DFT results

crystal & system & method & remark & NN distance around Ag [Å] \\
\hline
interstitial Ag in amorphous In$_2$O$_3$ & charge +1, mean over cells' lowest sites & DFT-r2SCAN & this method missed its lab check; a learned potential made the glass & 2.24 \\